Calculations on the A15 Mo3Ge (221) surface with r2SCAN yield a work function φ of 4.18 eV. Calculations on MgGa2SnN4 (Pc) (temperature: 300) with r²SCAN+rVV10 yield a lattice contribution to the thermal conductivity at room temperature, maximized over direction (Boltzmann equation, r2SCAN functional) of 63.74 W m⁻¹ K⁻¹, an isotopically pure average lattice thermal conductivity at room temperature (r2SCAN, BTE) of 66.35 W m⁻¹ K⁻¹, a relative weight of four-phonon processes in the scattering of heat-conducting phonons at room temperature (r2SCAN Boltzmann transport) of 2.7 %, a Λ at κ_cum/κ_L = 0.5 (r2SCAN phonon BTE, 300 K) of 429.3 nm, a phononic thermal conductivity κ_ph parallel to the crystallographic a axis at room temperature from the BTE at the r2SCAN level of 61.90 W m⁻¹ K⁻¹ and a b-axis κ_l at room temperature obtained by solving the BTE with the r²SCAN functional of 56.17 W m⁻¹ K⁻¹. Calculations on Mo3Al2Si4 (C222) with r2SCAN yield a ρ(300 K) of 59.5 μΩ-cm. Calculations on FeIn3 (P42/mnm) with r2SCAN yield an average volume per atom of 21.8 Å³/atom. Calculations on SrYScTe4 (P2/m) with r2SCAN yield a formation energy per atom of -1.68 eV/atom. Measurements on Ga2S3 (Cc) find a band gap of 3.2 eV. Calculations on monoclinic Ga2S3 (Cc) with HSE06 yield a calculated band gap of 2.98 eV. With r²SCAN+rVV10, we obtain for the YSe5 (010) surface (Cmcm) a surface formation energy of 0.18 J/m². Calculations on Ta3AlC (Cmcm) with PBEsol yield a formation energy per atom of -0.48 eV/atom. Calculations on CuNiV4O12 (P-1) with r²SCAN+U yield a density ρ of 4.30 g/cm^3 and an energy above the lowest-energy combination of other phases of 10 meV atom⁻¹. Calculations on NdCuTe2 (P21/c) with r2SCAN yield a G-modulus of 27 GPa and an elastic modulus of 70 GPa. Calculations on Mg4Te3S (Pmm2) with r2SCAN yield an average volume per atom of 30.6 Å³/atom. With r²SCAN+U, we obtain for Gd2Ni2O5 (Cc) a net spin moment of 0.00 Bohr magnetons per atom.